HfO2/SiO2 doped with La on (001)-oriented Si, added Cl atom (bonded to 1 Si at 2.04 Å; 1.3 Å into the amorphous SiO2 from the Si/SiO2 interface at the channel's lower face) at a Si dangling bond (backed by two Si and one O) with added Cl (charge 0; 0.4 Å into the amorphous SiO2 from the Si/SiO2 interface at the channel's lower face) in a stack | r2SCAN ΔSCF on HSE06 geometries (remark: atoms' shifts narrowly missed their lab check; one small model of the interface) | Cl 2p3/2 peak position in binding energy (zero at the Si VBM, one-point experimental calibration): 198.84 eV
clean wurtzite ZnO(10-10), C atom (in C3H7O; bonded to H, O and 2 C) of the adsorbed product of the step Ti(OiPr)4 → Ti(OiPr)3* + OiPr*, adsorbed at an areal density of 0.75/nm² | r2SCAN+rVV10 (remark: the product may have lower forms) | C-H bond distance: 1.10 angstrom | C-O bond distance: 1.43 angstrom | bond length d(C-C): 1.52 angstrom | vertical offset Δz from the highest non-H atom of the pre-adsorption surface: 2.3 angstrom
wurtzite AlN (P63mc), Tc on Al's site, net spin 4 μB at charge 0 and 5 μB at charge -1, in a metastable form at charge 0 | DFT-r2SCAN (remark: such energies were too low in their lab check) | photon energy of vertical emission on electron capture at charge 0, if radiative: 0.96 eV | vertical electron photoionization energy of the defect in charge state -1: 2.64 eV | vertical PL energy, valence band hole captured by the defect at q = -1: 2.26 eV | vertical photoionization energy for hole emission from charge state 0: 3.95 eV
normal spinel MgAl2O4, Sn_Mg defect | DFT-HSE06 | r_min(Sn–O), charge state q = +2: 1.92 angstrom | Sn displacement from the ideal lattice site, charge state +2: 0.00 angstrom | r_min(Sn–O), charge state q = +1: 2.03 angstrom | Sn displacement from the ideal lattice site, charge state +1: 0.00 angstrom
amorphous HfO2 with 6.7 F per nm², O atom (bonded to C, and to Hf of the surface; accepting an H bond from O) of intact adsorbed hexafluoroacetylacetone (enol), coverage 0.84 per nm² | r2SCAN on r2SCAN+rVV10 geometries (remark: one small patch, and a learned potential made the glass; the surface is metastable, as it has a lower form; a bond of the surface opens) | ground-state partial charge on O from Bader analysis: -1.23 e | Bader charge of O with the core hole (hole charge included): -0.71 e | gain in QTAIM electron population of the adsorbate due to the core hole (exaggerates the charge transfer): 0.31
excess Zn atom in BPSG with B:P:Si = 3:2:14, charge state 0, ground-state site in each structural model, averaged over models | PBEsol on r2SCAN geometries (remark: not checked against measurements; the glass is a bond-switching model) | insertion energy relative to bulk Zn: 1.13 eV | formation energy with μ_Zn set to the energy of an isolated Zn atom: -0.46 eV
decomposition of adsorbed Al(CH3)Cl to adsorbed AlCl and adsorbed CH3 on the Rh(100) surface | harmonic transition-state theory on r2SCAN+rVV10//rev-vdW-DF2 (remark: the same calculation in rev-vdW-DF2 missed its lab check on barriers; the saddle is mainly another motion than the bond's breaking) | log10 k_fwd (s⁻¹) at 200 °C: 9.9 | log10 k_fwd (s⁻¹) at 300 °C: 10.2 | log10 k_fwd (s⁻¹) at 400 °C: 10.4 | base-10 logarithm of the per-site reverse rate constant in s⁻¹ at 300 °C and unit coverages: 6.0
reaction Al(acac)(CH3)* → Al(acac)* + CH3* on Al/Cu-terminated η2-CuAl(001) (axes b < c < a), acac: acetylacetonate | harmonic transition-state theory on RPBE//rev-vdW-DF2 (remark: the barrier may be too low, as DFT didn't follow the whole path; a much lower path may exist) | log10 k_fwd (s⁻¹) at 200 °C: -1.4 | log10 k_fwd (s⁻¹) at 300 °C: 1.2 | log10 k_fwd (s⁻¹) at 400 °C: 3.1 | base-10 logarithm of the per-site reverse rate constant in s⁻¹ at 300 °C and unit coverages: 7.2
bilayer of GaSe-type In2SeTe (Se-In-In-Te from the bottom) sliding from AbbA BaaB to AbbA CbbC stacking, stacking listed bottom to top, anions in uppercase | rev-vdW-DF2 (remark: not checked against measurements) | in-plane lattice parameter a constrained to the monolayer value: 4.183 angstrom | change in the electrostatic potential offset (upper vacuum plateau minus lower): -18.4 mV | switchable 2D sheet polarization (half the size of the change in dipole per area normal to the plane): 0.082 pC/m
aqueous-phase [Sr(SO4)(OH)(H2O)5]−, capped trigonal prismatic, singlet, ligand bound by 1 sulfuryl O; ligand, in any protonation state: sulfate | ωB97M-V/SMD//B3LYP-D4 with no outer waters | Wiberg bond order between Sr and the ligand's sulfuryl O: 0.06 | Wiberg bond index (WBI) between Sr and the hydroxo ligand: 0.07 | lowest Sr–OH2 Wiberg bond index: 0.04 | highest Wiberg bond index (WBI) between Sr and a coordinated water molecule: 0.06
4-layer GaSe slab in the AbbA/CaaC/AccA/CaaC stacking order, stacking listed bottom to top, anions in uppercase | optB86b-vdW (remark: not checked against measurements) | in-plane lattice parameter a constrained to the monolayer value: 3.773 angstrom | change in electrostatic potential from the bottom vacuum to the top vacuum: 24.2 mV | out-of-plane 2D polarization (positive upward): 0.214 pC/m
clean (0001) surface of ruthenium, band of the antisymmetric C-H stretch of CH3 bonded to C (4 modes per cell) at the reacting site after the step ZnEt2 → ZnEt* + Et*, lateral cell size 1.0 nm² | r2SCAN+rVV10 (remark: such values missed their lab check in r2SCAN+rVV10; the product may have lower forms) | lowest harmonic frequency in the band: 3040 cm-1 | harmonic vibrational frequency of the band's highest mode: 3098 cm-1
S diffusion into the Al-terminated γ-TiAl(110) surface, indices of the four-atom cell, 1.5 S atoms/nm², from its most stable site up to 2.15 Å deep to that 2.15 to 5 Å deep | BEEF-vdW + harmonic transition-state theory on rescaled rev-vdW-DF2 geometries and vibrations (remark: not checked against measurements; metastable, as a structure with a displaced host atom lies lower) | decadic logarithm of the 200 °C rate coefficient in s⁻¹: -11.4 | decadic logarithm of the 300 °C rate coefficient in s⁻¹: -7.1 | decadic logarithm of the 400 °C rate coefficient in s⁻¹: -4.1
manganese substituted for nickel at the (101) twin boundary in MnP-structured NiSi, solute coverage of 0.99 nm⁻² | DFT (LDA) (remark: a lower structure may exist; the solute's site lies off the boundary plane) | Mn solute magnetic moment: 2.68 Bohr magnetons
clean (010) surface of β-Ga2O3, C atom (bonded to H and 2 C, and to Ga of the surface) of intact adsorbed acetylacetone (enol), adsorbed at an areal density of 0.73/nm² | r2SCAN on r2SCAN+rVV10 geometries (remark: the surface is metastable, as it has a lower form; at best metastable, as a reacted form is lower; a bond of the surface opens) | ground-state partial charge on C from Bader analysis: -0.20 e | Bader charge of C with the core hole (hole charge included): -1.18 e | gain in QTAIM electron population of the adsorbate due to the core hole (exaggerates the charge transfer): 0.39
Ir(acac)2* on the Ir(100) surface, acac: acetylacetonate | rev-vdW-DF2 | sum of net atomic Bader charges over the adsorbate: -0.91 e | work function change upon adsorption at one adsorbate per 1.86 nm²: -0.92 eV | highest harmonic vibrational frequency of the adsorbate: 3058 cm-1
oxygen vacancy (V_O) in the vicinity of the GeO2/Ge(001) interface, site in the amorphous GeO2 film, 0.9 Å off interface 2, CN = 2 (Ge) | DFT-r2SCAN (remark: one site in one model; shallow levels aren't counted) | stable charge state throughout the Ge band gap: 0.00 e
CH3CH* dissociation to CH3C* + H* on the (110) face of Al-terminated D0₂₃ (ZrAl3-type) ZrAl3 | rev-vdW-DF2 (remark: not checked against measurements) | reaction energy E_rxn, non-interacting separate adsorbates: 0.58 eV
a free-standing (001) film of 6 cation layers cut from antipolar orthorhombic (Pbca) Hf0.5Zr0.5O2, indexed on a 10.0 × 5.2 × 5.1 Å cell, Hf and Zr in alternate planes, with 2 HF taken up on each face per 53 Å² cell | PBEsol on r2SCAN+rVV10 geometries (remark: not checked against measurements; the bare film is only metastable) | E_ads per HF on the clean slab (negative if exothermic): -2.651 eV
H2* → 2 H* on the (10-12) facet of TaSi2, Si-terminated and precovered with 9.2 Cl per nm², simulation cell of 1.53 nm² in the surface plane | r2SCAN+rVV10//rev-vdW-DF2 (remark: the same calculation in rev-vdW-DF2 missed its lab check on clean surfaces' barriers; the layer has a lower arrangement that the search missed; the surface itself rearranges; counts from the reactant's rearranged layer; the top may be too high, as its layer is in a higher form than the reactant's; may include a further rebuilding of the surface; the layer is metastable; getting through the layer probably has a higher barrier) | transition-state energy referenced to the vapor-phase reactant: 0.27 eV
4H-SiC (P6_3mc, No. 186), Na_C defect, 4H polytype, off-site Na_C(h) resembling Na_i next to V_C, charge state +2, 1 unpaired electron, phonon–free-carrier scattering excluded, averaged over directions | PBEsol (partly with r2SCAN force constants) + T-matrix and Boltzmann transport (remark: the same calculation in r2SCAN missed its lab check on dopants that give free carriers; the defect's scattering is probably a little low; leaves out scattering by the defect's spin or reorientation; may not be converged in the phonon mesh; rough, as it's largely extrapolated to long waves; from a small supercell, whose images affect the defect strongly; rough, as a distortion around the defect is nearly unstable; sensitive to a small gap between the defect's levels) | lattice thermal conductivity κL (300 K, 1e21 defects/cm³): 45.2 W/m·K
gaseous IrH(chd), name: (1,3-cyclohexadiene)hydridoiridium | binary-encounter-Bethe (BEB) theory on G0W0 levels//ωB97X-D3(BJ) (remark: not checked against measurements) | Maxwell-averaged electron ionisation rate coefficient ⟨σv⟩ at Te = 2 eV: 1.4e-15 m³/s | Maxwell-averaged electron ionisation rate coefficient ⟨σv⟩ at Te = 3 eV: 8.5e-15 m³/s | Maxwell-averaged electron ionisation rate coefficient ⟨σv⟩ at Te = 5 eV: 4.4e-14 m³/s | Maxwell-averaged electron ionisation rate coefficient ⟨σv⟩ at Te = 10 eV: 1.9e-13 m³/s
cluster of 6 Mn atoms on a MoTe2 monolayer, most stable structure that is 3D or stands on the surface | r2SCAN+rVV10 (remark: its magnetic state differs between methods) | min. d(Mn–Mn), intracluster: 2.53 angstrom | minimum distance to surface Te atoms: 2.62 angstrom | Σq_Bader over the cluster atoms: 1.64 e | Hirshfeld-partitioned net spin moment on the supported cluster: 1.8 Bohr magnetons | binding energy of the cluster to the surface, relative to the free cluster in the same frozen geometry (positive if bound): 3.11 eV
protonolysis reaction PtF6 + CH3CH(CH3)OH → Pt(CH3CH(CH3)O)F5 + HF in the gas phase | r2SCAN-D4//ωB97X-D3(BJ) (remark: the same calculation in ωB97M-V missed its lab check on activation energies; DFT didn't confirm the whole path; strong spin-orbit coupling is left out) | TS enthalpy at 298 K vs. separated reactants (triplet path, step 2 of 2): -7.2 kJ mol⁻¹
β-Si3N4(10-10) (4.5 NH2/nm², 4.5 NH/nm²) after Br substitution of 1.5 NH2/nm², lateral cell area of 1.32 nm² | r2SCAN+rVV10 | valence band maximum of the slab's upper half relative to vacuum: -5.37 eV | vacuum-referenced CBM projected on the upper half of the slab: -1.02 eV
aqueous reaction of water with the TiO2 model cluster Ti(OH)F2-OTi(OH)3 that breaks the Ti–O bond, +3 explicit H2O, pure H2O, hydrolysis | ωB97M-V/SMD//B3LYP-D4 (remark: this method missed its lab check; the change with temperature is unreliable; the metal has fewer neighbors than in many solids, so may react far more easily than its film; the metal may hold too few waters; ωB97M-V's barriers on metals are below measured ones; forms with a further bridge, which can be much lower, were left out) | Gibbs free energy of activation ΔG‡ at 80 °C for the greatest climb from the reactants or any previously reached minimum: 42.4 kJ mol⁻¹ | common logarithm of the transition-state theory (TST) rate per bond per second in pure water at 80 °C: 6.6 | Gibbs free energy of activation ΔG‡ at 160 °C for the greatest climb from the reactants or any previously reached minimum: 44.7 kJ mol⁻¹ | common logarithm of the transition-state theory (TST) rate per bond per second in pure water at 160 °C: 7.6
Si0.5Ge0.5(100)-(2×1):H with one H per dimer atom, Si atom (in Cl5Si2; bonded to 2 Cl and Si, and to Si of the surface) of the adsorbed product of the step Si-H* + Si2Cl6 → Si-Si(SiCl3)Cl2* + HCl (SiCl3 = trichlorosilyl), adsorbed at an areal density of 0.82/nm² | r2SCAN+rVV10 (remark: one random arrangement of the alloy; the product may have lower forms) | shortest Si–Cl bond length: 2.06 angstrom | distance from Si to its farthest bonded Cl neighbor: 2.07 angstrom | bond length d(Si-Si): 2.33 angstrom | d(Si–Si) to the surface: 2.34 angstrom | vertical offset Δz from the highest non-H atom of the pre-adsorption surface: 2.0 angstrom
additional B atom in a-TiSi, in one cell, at the most stable site, with nearby atoms Si 2.11, Si 2.15, Si 2.19, Ti 2.30, Ti 2.32, Si 2.37, Ti 2.39, Ti 2.47, Ti 2.77 Å away | DFT-r2SCAN (remark: a learned potential made the glass) | QTAIM charge on B: -1.68 e | approximate partial volume of B: 0.9 Å^3 | Δr_max over all host atoms (found for Si): 0.19 angstrom
O interstitial in an amorphous Ga-Zn mixed oxide (Ga:Zn = 2:1 by moles of metal), at a site where it rests at charge 0 as a peroxide ion, with O bonded to Ga at 1.96 Å, Zn at 2.02 Å, and O bonded to Zn at 1.98 Å, Ga at 1.98 Å, Fermi level at the conduction band minimum, against ½O2 | HISS (remark: a learned potential made the glass; not checked against measurements, and a related check on crystals missed; one site in one model; includes a lasting rearrangement of the glass) | defect formation energy E^f[X^q] for q = -2: -2.91 eV
diffusion of the pair of substitutional Co and a vacancy on Rh sites in bulk CsCl-type RhAl | RPBE (remark: not checked against measurements) | energy barrier for migration: 3.24 eV
hydroxylated α-cristobalite SiO2(101) (single silanols, 4.9 OH/nm²), band of the antisymmetric N-C stretch of CH3 bonded to N (mixed with the rock of CH3 bonded to N; the lower in wavenumber of 2 such; one mode per cell) at the reacting site after the step O-H* + HfCp(NMe2)3 → O-Hf(C5H5)(NMe2)2* + HNMe2, lateral cell size 1.6 nm² | r2SCAN+rVV10 (remark: the product may have lower forms) | ⟨d⟩ of the stretching bonds: 1.462 angstrom | Cartesian force constant of the bonded pair projected onto the bond axis: 19.1 eV/Å² | weight of the assigned motion in the band: 49 %
amorphous In-Zn-O with In:Zn = 1:5, Zn atom (bonded to 4 O; 2.46 Å from the defect) at interstitial H (charge +1; as a hydroxyl; nearest metals Zn at 2.4 Å, Zn at 2.4 Å, Zn at 2.5 Å, In at 2.7 Å and Zn at 2.7 Å) | LAK on r2SCAN geometries (remark: such values missed their lab check; a learned potential made the glass) | ⁶⁷Zn quadrupolar coupling constant C_Q: -13.6 MHz